DFT results

Calculations on Ni3Al4 (space group #12) with EAM (force field) (remark: without LO-TO splitting) yield a top optical phonon of 374 cm⁻¹.